bond scission of adsorbed CH2CH(CH2)O that gives CH2CHCH2* and O* on iridium (111) | optB88-vdW//rev-vdW-DF2 (remark: not checked against measurements) | energy change of the surface reaction, each species adsorbed on its own: -0.37 eV
polar tetragonal (P4mm) PbTiO3(001) slab between the (001) faces of two short-circuited aluminum electrodes, 17 cation planes thick, ending in PbO, fcc Al strained to fit the film, abrupt single-domain model | PBEsol on r2SCAN+rVV10 geometries (remark: not checked against measurements; sensitive to the k-mesh; a band edge is near the Fermi level in r2SCAN+rVV10, so carriers may spill into the film) | out-of-plane electric field in the film (negative when opposite to the polarization): -1.1 MV/cm
non-crystalline In–Ga–Zn oxide with [In]:[Ga]:[Zn] = 4:2:3, O atom (of a hydroxyl; neighbours Zn at 2.02 Å (which has 5 O), Zn at 2.03 Å (4 O), In at 2.45 Å (6 O); H at 0.973 Å; 0.97 Å from the defect) at interstitial H (charge +1; as a hydroxyl; nearest metals Zn at 2.4 Å, In at 2.5 Å, Zn at 2.5 Å, In at 2.6 Å and In at 2.6 Å) | HSE06 on r2SCAN geometries (remark: such values missed their lab check; a learned potential made the glass) | ¹⁷O quadrupole coupling C_Q (eQV_zz/h): -6.28 MHz | EFG asymmetry parameter η: 0.45
aqueous conversion of [Ru(C6H6NO6)(H2O)2] (octahedral, doublet, ligand bound by 1 amine N and 3 carboxyl O) to [Ru(C6H6NO6)(H2O)3] (octahedral, doublet, ligand bound by 1 amine N and 2 carboxyl O), balanced by liquid water; ligand, in any protonation state: nitrilotriacetate | PBE0-D3(BJ)/SMD//B3LYP-D4 with no outer waters (remark: not checked against measurements) | standard free energy change ΔG° at 25 °C: 33.4 kJ/mol
NiAl (space group Pm-3m), Sn migration by the vacancy mechanism, on Al's site, paired with a vacancy of Al | optB86b-vdW on r2SCAN geometries (remark: not checked against measurements; an upper bound; activation energies built on it missed their lab check) | migration energy for three-dimensional diffusion: 2.04 eV | energy of the highest solute–vacancy exchange transition state above the lowest-energy solute–vacancy pair: 1.51 eV
one Mg interstitial in FSG (SiOF) with 7% F, charge state +1, ground-state site in each structural model, averaged over models | DFT (r2SCAN) (remark: this method missed its lab check; the glass is a bond-switching model) | NN distance around Mg: 2.11 angstrom
Zn_Ir defect 0.6 Å beneath the Si-terminated (011) surface of IrSi, axis convention b < a < c | BEEF-vdW on rescaled rev-vdW-DF2 geometries (remark: the same calculation in rev-vdW-DF2 missed its lab check on pure metals) | substitutional energy of Zn at the Ir site (μ_Zn and μ_Ir from the pure solids): 0.84 eV
clean TiN(100), reaction Mo(PhEt)2 → C16H19Mo* + H* (by C-H scission, on the surface's metal atoms; Mo(PhEt)2 = bis(ethylbenzene)molybdenum), slab cell with a surface area of 1.16 nm² | optB88-vdW//r2SCAN+rVV10 (remark: r2SCAN+rVV10 missed its lab check on barriers; a structure isn't fully relaxed; crowded by its periodic images) | ΔETS (vs. separated reactants): -0.10 eV